Within vdW-DF-cx, a sheet of V2CAs2 in R-3m (1 layer) is found to have a calculated band gap of 0.00 eV.
the Nb-Mn-Co-Ga compound NbMnCoGa in No. 216 was studied in HSE06 (remark: doubtful), where its calculated band gap equals 1.18 eV.
ZnCaSbH in No. 166 was studied in HISS+SOC, where its calculated band gap equals 1.16 eV.
Within HISS, the (10-10) In2Hf4BN surface in No. 164 (8.6 Å thick film) is found to have a calculated band gap of 0.00 eV.
The (100) surface of ScHfTi2Sb2 in I4mm (7.9 Å film) was studied in PBEsol, where its calculated band gap equals 0.00 eV.
the Ru-Rh compound Ru4Rh3 in No. 176 was studied in PBEsol, where its calculated band gap equals 0.00 eV.
Within HSE06, ordered In0.75Ga0.25Sb in No. 38 is found to have a calculated band gap of 0.32 eV.
The (11-20) facet of BaNiF6 (barium nickel fluoride) in No. 166 (3.7 Å thick film) was studied in r²SCAN, where its calculated band gap equals 2.09 eV.